First-principles data

According to B2GP-PLYP-D3(BJ)//ωB97X-D3(BJ), O⁻ production by DEA to gas-phase PO₂F with POF as the neutral fragment (remark: not checked against measurements) has a thermochemical threshold E_th(0 K) of 3.26 eV.
According to r2SCAN-D4//ωB97X-D3(BJ), Br⁻ production by DEA to gas-phase BBr₂ with BBr as the neutral fragment (remark: not checked against measurements) has a thermochemical threshold E_th(0 K) of -0.10 eV.
According to B2GP-PLYP-D3(BJ)//ωB97X-D3(BJ), the gas-phase electron-impact dissociative ionization NFBr + e⁻ → Br⁺ + NF + 2e⁻ (remark: not checked against measurements) has a thermochemical threshold E_th(0 K) of 13.01 eV.
According to B2GP-PLYP-D3(BJ)//ωB97X-D3(BJ), the gas-phase dissociative electron attachment e⁻ + Rh(MeCp)(cod) → Rh(cod)⁻ + MeCp (cod: 1,5-cyclooctadiene) (remark: not checked against measurements; a ground state's spin is unsure) has a thermochemical threshold E_th(0 K) of 4.01 eV.
At the r2SCAN-D4//ωB97X-D3(BJ) level, the gas-phase dissociative ionization e⁻ + GaEt → Ga⁺ + C2H5 + 2 e⁻ (remark: not checked against measurements) shows a thermochemical threshold E_th(0 K) of 8.37 eV.
According to CCSD(T)//ωB97X-D3(BJ), the gas-phase dissociative electron attachment e⁻ + FeCl(CO)2 → FeCl(CO)⁻ + CO (remark: not checked against measurements; a ground state's spin is unsure) has a thermochemical threshold E_th(0 K) of -0.95 eV.
At the B2GP-PLYP-D3(BJ)//ωB97X-D3(BJ) level, the gas-phase dissociative electron attachment e⁻ + InH(OiPr) → InH⁻ + OiPr (remark: not checked against measurements) shows a thermochemical threshold E_th(0 K) of 1.71 eV.
At the PBE0-D3(BJ)//ωB97X-D3(BJ) level, the gas-phase ion-pair formation e⁻ + MnMe2 → MnMe⁺ + CH3⁻ + e⁻ (remark: not checked against measurements) shows a thermochemical threshold E_th(0 K) of 9.32 eV.